compound & space group & case & theory & remark & result \\
\hline
HfC (hafnium carbide) & Fm-3m & Ru diffusing interstitially & optB86b-vdW on r2SCAN geometries & not checked against measurements & activation energy for migration in three dimensions 0.79 eV; transition-state solution energy of Ru, highest saddle, vs. elemental bulk Ru 9.50 eV \\
diffusion of the interstitial H along the coincidence interface of tetragonal MoSi2(110) with Si-terminated 3C-SiC(111) & - & 4:9 coincidence cell, rotation angle 0.1°, SiC strained by -2% and -2.3% & RPBE & the same calculation in r2SCAN missed its lab check; an idealized interface & migration barrier along [-111] 1.00 eV; activation energy for in-plane migration normal to [-111] 1.00 eV; lowest-direction migration energy relative to bulk 0.64 eV; migration barrier in the easiest direction minus the bulk's, plus the segregation energy -0.52 eV \\
ScAl & Pm-3m & vacancy-mediated Cr diffusion, occupying the Sc lattice site, associated with a missing Sc atom & optB86b-vdW on r2SCAN geometries & not checked against measurements; the whole cell distorts, so it may depend on the cell's size; an upper bound; activation energies built on it missed their lab check & activation energy for migration in three dimensions 1.54 eV; highest saddle-point energy for solute jumps, relative to the most stable solute–vacancy pair 1.41 eV \\
diffusion of the pair of substitutional Cl and a vacancy on Si sites in bulk fluorite CoSi2 & - & - & DFT-r2SCAN & not checked against measurements & activation barrier for migration 1.94 eV \\
Nb4N3 & I4/mmm & Ge diffusing interstitially & optB86b-vdW on r2SCAN geometries & not checked against measurements; a lower path may be missing & migration energy in the (001) plane 4.00 eV; upper bound on the migration barrier for three-dimensional diffusion 6.06 eV; transition-state solution energy of Ge, highest saddle, vs. elemental bulk Ge 7.40 eV \\
NbSi2 (niobium disilicide) & P6_222 & vacancy-mediated Ag diffusion, occupying the Nb lattice site, associated with a missing Nb atom & optB86b-vdW on r2SCAN geometries & not checked against measurements; an upper bound; activation energies built on it missed their lab check & activation energy for migration in three dimensions 4.60 eV; highest saddle-point energy for solute jumps, relative to the most stable solute–vacancy pair 3.32 eV \\
OsAl & Pm-3m & In migration by the vacancy mechanism, on Al's site, paired with a vacancy of Al & DFT-r2SCAN & not checked against measurements; an upper bound; activation energies built on it missed their lab check & activation energy for migration in three dimensions 4.42 eV; highest saddle-point energy for solute jumps, relative to the most stable solute–vacancy pair 3.91 eV \\
diffusion of the pair of substitutional Cl and a vacancy on Si sites along the coincidence interface of C54 TiSi2(001) with Si-terminated 3C-SiC(111) & - & matched at 3:7 surface cells, rotated by 10.7°, SiC strained by 1.6% and 1%, with a the shortest axis and c the longest & DFT-PBEsol & the same calculation in r2SCAN missed its lab check; an idealized interface & migration barrier along [110] 2.94 eV; activation energy for in-plane migration normal to [110] 2.94 eV; lowest-direction migration energy relative to bulk 1.75 eV; migration barrier in the easiest direction minus the bulk's, plus the segregation energy -1.08 eV \\
hexagonal germanium dioxide & - & Co diffusing interstitially, path: the lowest for long-range travel along one line, charge +2 & DFT-r2SCAN & not checked against measurements & migration energy ΔEm 0.22 eV \\
RuSi (ruthenium monosilicide) & Pm-3m & vacancy-mediated Ni diffusion, occupying the Si lattice site, associated with a missing Si atom & DFT-r2SCAN & not checked against measurements; activation energies built on it missed their lab check & activation energy for migration in three dimensions 2.88 eV; highest saddle-point energy for solute jumps, relative to the most stable solute–vacancy pair 2.88 eV \\
NiAl (nickel monoaluminide) & Pm-3m & vacancy-mediated vanadium diffusion, occupying the Al lattice site, associated with a missing Al atom & DFT-r2SCAN & not checked against measurements; activation energies built on it missed their lab check & activation energy for migration in three dimensions 2.16 eV; highest saddle-point energy for solute jumps, relative to the most stable solute–vacancy pair 2.16 eV \\
diffusion of the interstitial B in bulk CsCl-type RuAl & - & - & RPBE & not checked against measurements & activation barrier for migration 1.29 eV \\
Ni2Al3 & P-3m1 & vacancy-mediated Zr diffusion, occupying the Al lattice site, associated with a missing Al atom & DFT-r2SCAN & not checked against measurements; an upper bound; activation energies built on it missed their lab check & migration energy in the (001) plane 1.57 eV; upper bound on the migration barrier for three-dimensional diffusion 1.87 eV; highest saddle-point energy for solute jumps, relative to the most stable solute–vacancy pair 0.41 eV \\
diffusion of the N vacancy along the Σ11 (113)[1-10] symmetric tilt grain boundary in rock-salt TiN & - & - & DFT-r2SCAN & not checked against measurements & migration barrier along [1-10] 0.96 eV; migration barrier along [33-2] 2.46 eV; lowest-direction migration energy relative to bulk -2.82 eV; migration barrier in the easiest direction minus the bulk's, plus the segregation energy -2.72 eV \\
Ti3SiC2 & P63/mmc & Au migration by the interstitial mechanism & PBEsol on r2SCAN geometries & not checked against measurements & migration energy in the (001) plane 0.10 eV; upper bound on the migration barrier for three-dimensional diffusion 10.17 eV; transition-state solution energy of Au, highest saddle, vs. elemental bulk Au 1.50 eV \\
Ag (silver) & Fm-3m & vacancy-mediated Cu diffusion, occupying the Ag lattice site, associated with a missing Ag atom & RPBE on r2SCAN geometries & not checked against measurements & activation energy for migration in three dimensions 0.56 eV; highest saddle-point energy for solute jumps, relative to the most stable solute–vacancy pair 0.56 eV; solute–vacancy binding energy (positive = attractive) 0.01 eV \\